Simulation summary

kesterite copper zinc silicon selenide / PBE / volume: 21.9 Å3/atom
fluorite-type cobalt disilicide, (111) face, film thickness 15.3 Å / RPBE / work function φ: 5.00 eV; vs experiment: CoSi2 (Fm-3m): work function 4.55 eV (polycrystal)
1T-TaS2 (P-3m1), sheet, 1 layer / PBE+D3(BJ) / formation energy from the elements: -1.05 eV/atom
wurtzite zinc telluride (P6₃mc, No. 186), iodine atom occupying a tellurium lattice site (ITe), substituted fraction x = 1/18 / MACE-MPA-0+D3(BJ) (machine-learned potential) / substitution energy E_sub: -0.44 eV